Simulation summary

* YTaGe (P4/nmm): r2SCAN+SOC (remark: doubtful: it includes the strain energy of another functional's geometry) E_form -0.7 eV atom⁻¹
* V3B2 (P4/mbm): r²SCAN calculated band gap 0.0 eV; vs lab value: band gap 0 eV (metallic, no gap)
* ZnMoF6 (I4/mmm): TASK net magnetic moment μ 0.2 Bohr magnetons per atom
* Hg2PoTe (P4/mmm): MS-B86bl DOS near E_F (about ±0.2 eV) 0.581 states/eV per atom, avg. Fermi velocity v_F 8.426 10⁵ m/s
* AgMn2GaSe4 (I-42m), in the AgZn2GaSe4 lattice: PBEsol DOS near E_F (about ±0.2 eV) 0.105 states/eV per atom, spin polarisation in the vicinity of the Fermi level -1.14 %, largest local spin magnetic moment μ_spin 4.205 μB
* LiSr2AgO4 (P4/mmm): vdW-DF-C09 Hill shear modulus 55.43 GPa, E_VRH 139.5 GPa, C11 238.6 GPa, C12 50.20 GPa, C13 33.47 GPa
* Pt4CoAl5 (P4/mmm), shear strain of +4.5% between the [001] and [100] directions: BLYP DOS near E_F (about ±0.2 eV) 0.367 states/eV per atom, spin polarisation in the vicinity of the Fermi level 1.70 %, largest local spin magnetic moment μ_spin 0.686 μB
* CaF2 (Fm-3m), -1.5% biaxial strain in the (110) plane: PBEsol orientationally averaged effective hole mass (harmonic average) 1.845 m0, ΔE vs. the undeformed cell 2.839 meV per atom, avg. in-plane stress (+ = tension) -2.351 GPa
* Co3Cu (P-6m2): PET-OMat-S (machine-learned potential) E_form 0.1 eV atom⁻¹
* Co5Ir (P4/mmm): r²SCAN E_form 0.0 eV atom⁻¹
* Y2OsPt3Si4 (P-4m2): vdW-DF-C09 calculated band gap 0.0 eV
* TaPt4S6Se4 (P3m1): OFR2 (remark: doubtful: it includes the strain energy of another functional's geometry) E_form -0.5 eV atom⁻¹
* BaMoSe4 (I41/a): PET-MAD-S 1.6 (machine-learned potential) lowest zone-centre optic mode frequency (negative when imaginary) 17.81 1/cm
* Fr2KInCl6 (Fm-3m): r²SCAN electron effective mass m* 0.53 m0
* MgZnTe2O8 (P2), in the MgZnW2O8 lattice: PBEsol orientationally averaged effective hole mass (harmonic average) 2.801 m0
* FeNiSi (P63/mmc): PBEsol+SOC DOS near E_F (about ±0.2 eV) 1.039 states/eV per atom, largest local spin magnetic moment μ_spin 1.556 μB, maximum absolute site-resolved orbital moment m_orb 0.076 μB